DFT results

With WC, we obtain for Ga₃AlCa₂B₄O₁₄ [#146] (remark: doubtful: it includes the strain energy of another functional's geometry) a ΔE_mix vs. R3̄c CaAl₂B₂O₇ and R3̄c CaGa₂B₂O₇ of -0.339 meV atom⁻¹.